Simulation summary

Within r2SCAN meta-GGA, C$_2$GeTa$_4$Zn (space group P$\bar{6}$m2) is found to have a ΔE$_f$ of -0.49 eV/atom.